[r2SCAN+rVV10] BiSbTe3 (P2/m), interstitial Ru, an ordered alloy: shortest Ru–Te separation, defect charge +2 = 2.74 Å, shortest Ru–Te separation, defect charge +1 = 2.74 Å, shortest Ru–Sb separation, defect charge -2 = 2.47 Å